Simulation summary

PbBi2Te4/BiClTe bilayer | r2SCAN+rVV10 with HSE06 band edges | electron barrier from the lower sheet into the upper: -0.528 eV